When HfZrNiCo (F-43m) (on the lattice of HfZrRuCo) is calculated with PBEsol, the electronic density of states near the Fermi level (within about 0.2 eV) is 1.014 states/eV per atom, the average band velocity magnitude at EF is 3.503 10⁵ m/s, the spin polarization near the Fermi level is 1.82 %, the arithmetic mean of the Voigt and Reuss shear moduli is 38.10 GPa, the Young's modulus (Voigt–Reuss–Hill average) is 103.9 GPa and the elastic stiffness constant C11 is 176.7 GPa.
We ran HSE06 on Mn2AlInN (P4/mmm, tetragonal) and found that its electronic density of states near the Fermi level (within about 0.2 eV) is 0.265 states/eV per atom, its spin polarization near the Fermi level is -27.66 % and its max. atomic spin moment ms is 3.788 μB.
When InPbTe2 (P4/mmm, tetragonal) (in the InGeTe2 lattice) is calculated with SCAN, the electronic density of states near the Fermi level (within about 0.2 eV) is 0.364 states/eV per atom and the average band velocity magnitude at EF is 6.676 10⁵ m/s.
We ran OFR2 on Nb2Ru3 (I4/mmm) (on the lattice of V2Ru3) and found that its electronic density of states near the Fermi level (within about 0.2 eV) is 0.955 states/eV per atom.
We ran PBEsol on WCrNi (Imma) (-1% biaxial strain in the (010) plane) and found that its electronic density of states near the Fermi level (within about 0.2 eV) is 1.107 states/eV per atom, its ΔE vs. the undeformed cell is 3.615 meV per atom and its average in-plane stress (tensile positive) is -4.670 GPa.
We ran r2SCAN+rVV10 on Ag2CuSn2 (I4mm, tetragonal) and found that its electronic density of states near the Fermi level (within about 0.2 eV) is 0.313 states/eV per atom.
When NbW4Mo5 (P4/mmm, tetragonal) is calculated with PBEsol (remark: doubtful), the electronic density of states near the Fermi level (within about 0.2 eV) is 0.601 states/eV per atom.
We ran r2SCAN on Mg2Zr2Mn (I4/mmm) (-3% uniaxial strain along [110]) and found that its electronic density of states near the Fermi level (within about 0.2 eV) is 0.671 states/eV per atom.
We ran PBEsol on LiAg2 (Fd-3m, cubic) and found that its electronic density of states near the Fermi level (within about 0.2 eV) is 0.315 states/eV per atom, its arithmetic mean of the Voigt and Reuss shear moduli is 28.19 GPa, its Young's modulus (Voigt–Reuss–Hill average) is 74.10 GPa, its elastic stiffness constant C11 is 90.78 GPa, its elastic stiffness constant C12 is 54.24 GPa and its elastic stiffness constant C44 is 37.71 GPa.
When Ta2MnIn (P4/mmm, tetragonal) (in the Hf2MnIn lattice) is calculated with vdW-DF2, the electronic density of states near the Fermi level (within about 0.2 eV) is 1.211 states/eV per atom and the average band velocity magnitude at EF is 2.562 10⁵ m/s.
When gamma-CuTi-type TiAg ([110] axis strained uniaxially by -0.8%) is calculated with r2SCAN, the electronic density of states near the Fermi level (within about 0.2 eV) is 0.416 states/eV per atom, the ΔE vs. the undeformed cell is 0.269 meV per atom and the σ_uniaxial (tensile > 0) is -0.597 GPa.
We ran r2SCAN on Ru3Co3Ni (I4mm, tetragonal) (biaxially strained by -3% in the (001) plane) and found that its electronic density of states near the Fermi level (within about 0.2 eV) is 1.016 states/eV per atom, its spin polarization near the Fermi level is -12.45 % and its max. atomic spin moment ms is 2.033 μB.
We ran r2SCAN+D3(BJ) on CuSn3O4 (I4mm, tetragonal) (remark: not the ground state) and found that its electronic density of states near the Fermi level (within about 0.2 eV) is 0.200 states/eV per atom, its spin polarization near the Fermi level is -36.21 % and its max. atomic spin moment ms is 0.633 μB.
When TaTi2Se4Te2 (P3m1, trigonal) (biaxially strained by +1% in the (0001) plane) is calculated with rev-vdW-DF2 (remark: doubtful: the average over energy may be far from the value at the Fermi level itself, and can even change the other way), the electronic density of states near the Fermi level (within about 0.2 eV) is 0.840 states/eV per atom.
When ordered Cd0.2Zn0.8Se (I4/mmm, tetragonal) is calculated with LDA, the electronic density of states near the Fermi level (within about 0.2 eV) is 0.323 states/eV per atom.
When Pd2PtAuZn (Cmcm, orthorhombic) is calculated with vdW-DF-C09, the electronic density of states near the Fermi level (within about 0.2 eV) is 0.602 states/eV per atom.